DFT results

RbK2ZnCl5 [I4/mcm] was studied in r2SCAN+rVV10, where its energy above hull equals 0.0 meV/atom, its cohesive energy equals 3.27 eV/atom and its density equals 2.75 g/cm³. Within r2SCAN, Pd6Ag5Sb [Immm] is found to have a mean Bader basin volume (Pd) of 16.7 Å³, a mean Bader basin volume (Ag) of 16.0 Å³ and a mean Bader basin volume (Sb) of 16.4 Å³. Within r2SCAN+rVV10, NiRhTe4 [P2/m] is found to have an elastic constant (C44) of 36.9 GPa, an elastic constant (C55) of 21.2 GPa, an elastic constant (C66) of 21.0 GPa, an elastic constant (C15) of -1.8 GPa, an elastic constant (C25) of 8.3 GPa and an elastic constant (C35) of -9.1 GPa. Within r2SCAN+rVV10, Cs2NaAlP2 [Ibam] is found to have a distance to the next valence band of 0.19 eV.